First-principles data

TaN [P-6m2], freestanding nanowire (growth direction [0001], diameter 0.44 nm), 4 atoms per unit cell, composition Ta2N2 / r2SCAN (remark: magnetic here, unlike the bulk, perhaps spuriously) / density of states at the Fermi level 0.345 states/(eV atom)
IrSi [Pnma], freestanding 0.42 nm (101) film, 6 atomic layers thick, Ir surface and Si subsurface layers on each side, 0.21 Å apart before relaxation / r2SCAN (remark: partly reconstructed from the ideal cut) / density of states at the Fermi level 0.401 states/(eV atom)